DFT results

| crystal | space group | theory | formation energy [eV per atom] |
|---|---|---|---|
| Mo3S4Se2 | Cm | MACE-MPA-0+D3(BJ) (machine-learned potential) | -0.89 |